| crystal | space group | theory | shear modulus μ [GPa] | E [GPa] |
|---|---|---|---|---|
| Na₄Sn₂Bi₅ | P2/m, #10 | r2SCAN+rVV10 | 8 | 22 |
| Y2Pd5Au5 | C2/m | r2SCAN meta-GGA | 40 | 110 |
| HgBiSb | Cm | DFT (PBEsol) | 13 | 35 |
| Ga₂GeS | I-42d, #122 | r2SCAN+rVV10 | 39 | 97 |